Computed values

When Al4Ga2Zn (R-3m) is calculated with DFT (r2SCAN), the plasma frequency is 10.14 eV, the root-mean-square Fermi velocity is 13.6 ×10⁵ m/s, the figure of merit ρ_0λ is 6.98 ×10⁻¹⁶ Ω m², the minimum unscreened plasma frequency is 10.03 eV, the max. plasma freq. is 10.34 eV and the resistivity–mean free path product along the best axis is 6.75 ×10⁻¹⁶ Ω m².
When LaPd3Si2 (C2/m) is calculated with DFT (r2SCAN), the plasma frequency is 2.77 eV, the root-mean-square Fermi velocity is 3.44 ×10⁵ m/s, the figure of merit ρ_0λ is 24.2 ×10⁻¹⁶ Ω m², the minimum unscreened plasma frequency is 2.38 eV, the max. plasma freq. is 3.19 eV and the resistivity–mean free path product along the best axis is 19.1 ×10⁻¹⁶ Ω m².
When Cu5Pt5Y2 (Pmmm) is calculated with DFT (r2SCAN), the plasma frequency is 4.12 eV, the root-mean-square Fermi velocity is 5.24 ×10⁵ m/s, the figure of merit ρ_0λ is 16.0 ×10⁻¹⁶ Ω m², the minimum unscreened plasma frequency is 3.50 eV, the max. plasma freq. is 5.11 eV and the resistivity–mean free path product along the best axis is 11.1 ×10⁻¹⁶ Ω m².
We ran DFT (r2SCAN) on SrRhAgP (P4/nmm) and found that its plasma frequency is 4.16 eV, its root-mean-square Fermi velocity is 6.36 ×10⁵ m/s, its figure of merit ρ_0λ is 21.1 ×10⁻¹⁶ Ω m², its minimum unscreened plasma frequency is 2.21 eV, its max. plasma freq. is 4.84 eV and its resistivity–mean free path product along the best axis is 16.2 ×10⁻¹⁶ Ω m².
We ran DFT (r2SCAN) on CoGa3Hf4 (Pmm2) and found that its plasma frequency is 2.52 eV, its root-mean-square Fermi velocity is 2.89 ×10⁵ m/s, its figure of merit ρ_0λ is 24.4 ×10⁻¹⁶ Ω m², its minimum unscreened plasma frequency is 1.70 eV, its max. plasma freq. is 3.26 eV and its resistivity–mean free path product along the best axis is 14.8 ×10⁻¹⁶ Ω m².
We ran DFT (r2SCAN) on N3RuSr (P2/m) and found that its plasma frequency is 2.68 eV, its root-mean-square Fermi velocity is 3.40 ×10⁵ m/s, its figure of merit ρ_0λ is 26.9 ×10⁻¹⁶ Ω m², its minimum unscreened plasma frequency is 1.41 eV, its max. plasma freq. is 3.92 eV and its resistivity–mean free path product along the best axis is 14.0 ×10⁻¹⁶ Ω m².
When GaPdSc2 (P4/mmm) is calculated with DFT (r2SCAN), the plasma frequency is 4.25 eV, the root-mean-square Fermi velocity is 5.21 ×10⁵ m/s, the figure of merit ρ_0λ is 15.0 ×10⁻¹⁶ Ω m², the minimum unscreened plasma frequency is 3.89 eV, the max. plasma freq. is 4.41 eV and the resistivity–mean free path product along the best axis is 13.8 ×10⁻¹⁶ Ω m².
When As4TeY5 (C2/m) is calculated with r2SCAN+rVV10, the plasma frequency is 3.30 eV, the root-mean-square Fermi velocity is 7.39 ×10⁵ m/s, the figure of merit ρ_0λ is 34.1 ×10⁻¹⁶ Ω m², the minimum unscreened plasma frequency is 3.03 eV, the max. plasma freq. is 3.56 eV and the resistivity–mean free path product along the best axis is 29.9 ×10⁻¹⁶ Ω m².